Computed values

Crystal  Case  Functional  Remark  Thermochemical threshold energy at 0 K [eV]
the gas-phase dissociative electron attachment e⁻ + As(O)H → AsH⁻ + O  -  ωB97M-V//ωB97X-D3(BJ)  not checked against measurements  3.51
the gas-phase dissociative electron attachment e⁻ + SiCpH → SiCp⁻ (rearranged) + H  -  B2GP-PLYP-D3(BJ)//ωB97X-D3(BJ)  not checked against measurements; a ground state's spin is unsure  2.47
gas-phase dissociative electron attachment e⁻ + SiMe3(SMe) → SiMe3⁻ + SMe  -  PBE0-D3(BJ)//ωB97X-D3(BJ)  not checked against measurements  3.02
gas-phase negative ion formation via e⁻ + PbOCl2 → PbCl2⁻ + O  -  PBE0-D3(BJ)//ωB97X-D3(BJ)  not checked against measurements  -0.93
gas-phase dissociative electron attachment e⁻ + ZnMe(OEt) → Zn(OEt)⁻ + CH3  -  PBE0-D3(BJ)//ωB97X-D3(BJ)  not checked against measurements  1.50
electron-impact fragmentation of Mo(C2H4)(CO)2 gas into the anion Mo(CO)2⁻ and the cation C2H4⁺  -  CCSD(T)//ωB97X-D3(BJ)  not checked against measurements; some of this molecule's thresholds have a large triples correction  10.98
electron-impact fragmentation of Mo(CO)5(N2) gas into the anion Mo(CO)4(N2)⁻ and the cation CO⁺  -  ωB97M-V//ωB97X-D3(BJ)  not checked against measurements  14.18
dissociative electron attachment to gas-phase WClBr$_2$ yielding Br⁻ and WClBr  -  CCSD(T)//ωB97X-D3(BJ)  not checked against measurements; a ground state's spin is unsure  0.48
gas-phase dissociative ionization e⁻ + WCp(CO)2 → W(CO)2 + Cp⁺ + 2 e⁻  -  B2GP-PLYP-D3(BJ)//ωB97X-D3(BJ)  not checked against measurements; a ground state's spin is unsure  13.13
electron-induced loss of a singly charged chlorine cation from gas-phase GeClBr$_2$ leaving neutral GeBr$_2$ and 2 free electrons  -  B2GP-PLYP-D3(BJ)//ωB97X-D3(BJ)  not checked against measurements  14.90
gas-phase electron-impact dissociative ionization HfF$_4$(CO) + e⁻ → CO⁺ + HfF$_4$ + 2e⁻  -  B2GP-PLYP-D3(BJ)//ωB97X-D3(BJ)  not checked against measurements  14.37
electron-induced loss of a singly charged iodine cation from gas-phase SiFI$_2$ leaving neutral SiFI and 2 free electrons  -  CCSD(T)//ωB97X-D3(BJ)  not checked against measurements  11.57
gas-phase dissociative ionization e⁻ + AcOEt → OAc + C2H5⁺ + 2 e⁻  parent molecule: ethyl acetate  ωB97M-V//ωB97X-D3(BJ)  -  11.82
electron-impact fragmentation of GaCl$_2$(OH) gas into the cation GaCl(OH)⁺ and the atomic anion Cl⁻  -  B2GP-PLYP-D3(BJ)//ωB97X-D3(BJ)  not checked against measurements  8.60
gas-phase dissociative ionization e⁻ + InH2(NMe3) → InH2 + NMe3⁺ + 2 e⁻  -  PBE0-D3(BJ)//ωB97X-D3(BJ)  not checked against measurements  8.31
gas-phase dissociative electron attachment e⁻ + AuMe(PH3) → AuMe⁻ + PH3  -  PBE0-D3(BJ)//ωB97X-D3(BJ)  not checked against measurements  0.89